Calculated properties

We ran PBE on PbSe2Zn [P4mm, no. 99] and found that its mean density of states in a window of roughly ±0.2 eV centred on E_F is 0.237 states/eV per atom and its mean magnitude of the group velocity on the Fermi surface is 5.483 10⁵ m/s.
When CGe2Pb3 [P3m1, no. 156] is calculated with PBEsol, the mean density of states in a window of roughly ±0.2 eV centred on E_F is 0.250 states/eV per atom, the Hill shear modulus is 19.53 GPa, the VRH-averaged elastic modulus E is 51.73 GPa, the elastic constant C11 is 73.96 GPa, the elastic constant C12 is 37.05 GPa and the elastic constant C13 is 32.24 GPa.
We ran LDA+SOC on D022 TiAl3 [I4/mmm] and found that its mean density of states in a window of roughly ±0.2 eV centred on E_F is 0.453 states/eV per atom and its mean magnitude of the group velocity on the Fermi surface is 4.479 10⁵ m/s.
We ran LAK on Ba2NbO6Sn [P4/mmm, no. 123] (remark: doubtful) and found that its mean density of states in a window of roughly ±0.2 eV centred on E_F is 0.238 states/eV per atom.
We ran LDA on 1T-PtSe2 [P-3m1] (remark: doubtful) and found that its mean density of states in a window of roughly ±0.2 eV centred on E_F is 0.245 states/eV per atom and its mean magnitude of the group velocity on the Fermi surface is 4.513 10⁵ m/s.
When AgAlOSe [Pmm2] (at 1 GPa) is calculated with PBE+D3(BJ) (remark: doubtful), the mean density of states in a window of roughly ±0.2 eV centred on E_F is 0.132 states/eV per atom.
We ran PBEsol on ZrTiGe2Si2 [C2] (+1% biaxial strain in the (001) plane) and found that its mean density of states in a window of roughly ±0.2 eV centred on E_F is 0.353 states/eV per atom, its strain energy E_s is 2.644 meV per atom and its mean biaxial stress (tension positive) is 2.712 GPa.
We ran LDA on CoNiSi4 [P4/mmm, no. 123] (-2.4% uniaxial strain along [100]) and found that its mean density of states in a window of roughly ±0.2 eV centred on E_F is 0.177 states/eV per atom.